Calculated properties

diffusion of Al along the Mo(110)–β-Si3N4(0001) coincidence boundary, 15:2 lattice match, 19.5° rotation, strains of 3.6% and 1.5% in Si3N4 by r2SCAN (remark: this method missed its lab check; an idealized interface) → migration barrier of the pair of substitutional Al and a vacancy on Mo sites (along [-111]) 2.77 eV, migration barrier of the pair of substitutional Al and a vacancy on Mo sites (along [1-12]) 2.77 eV, migration barrier of the Al interstitial or interstitialcy (along [-111]) 3.06 eV, migration barrier of the Al interstitial or interstitialcy (along [1-12]) 2.76 eV